Calculated properties

With DFT (PBE), we obtain for ordered PtGe0.5Si0.5 (space group #11) an electronic DOS in a window of about ±0.2 eV centered on the Fermi energy of 0.265 states/eV per atom.

Calculations on PtPdGeSi(100) (space group #31) (t_film = 5.3 Å) with DFT (PBE) yield an electronic DOS in a window of about ±0.2 eV centered on the Fermi energy of 0.451 states/eV per atom.

Calculations on NbAlN2(11-20) (space group #164) (t_film = 7.2 Å) with DFT (LDA) yield an electronic DOS in a window of about ±0.2 eV centered on the Fermi energy of 0.344 states/eV per atom.

Calculations on an isolated sheet of AlSb (space group #166) (2-layer stack) with optB88-vdW yield an electronic DOS in a window of about ±0.2 eV centered on the Fermi energy of 0.450 states/eV per atom.

Calculations on 4H hexagonal Ag(0001) (t_film = 7.3 Å) with DFT (PBEsol) yield an electronic DOS in a window of about ±0.2 eV centered on the Fermi energy of 0.291 states/eV per atom.

Calculations on MnP-type ZrTe(001) (t_film = 10.5 Å) with DFT (LDA) yield an electronic DOS in a window of about ±0.2 eV centered on the Fermi energy of 0.916 states/eV per atom.

With DFT (PBEsol), we obtain for fcc Cu(111) (t_film = 10.3 Å) an electronic DOS in a window of about ±0.2 eV centered on the Fermi energy of 0.318 states/eV per atom.

With optB88-vdW, we obtain for ZrSnS2Se2 (space group #6) an electronic DOS in a window of about ±0.2 eV centered on the Fermi energy of 0.177 states/eV per atom.